First-principles data

[DFT (r2SCAN)] Ti2PdSb (P4/mmm): electrons per atom (filled shells, Ti 3d) = 3.0, band centre from the Fermi level (filled shells, Ti 3d) = -1.87 eV, electrons per atom (filled shells, Pd 4d) = 9.3, band centre from the Fermi level (filled shells, Pd 4d) = -3.67 eV, electrons per atom (filled shells, Sb 5s) = 1.5, band centre from the Fermi level (filled shells, Sb 5s) = -10.75 eV
[DFT (r2SCAN)] ScW2Mo3 (P4/mmm): plasma frequency = 5.17 eV, rms Fermi velocity = 4.80 ×10⁵ m/s, resistivity times mean free path = 9.59 ×10⁻¹⁶ Ω m², lowest plasma frequency = 3.65 eV, highest plasma frequency = 5.79 eV, resistivity times mean free path along best axis = 7.78 ×10⁻¹⁶ Ω m²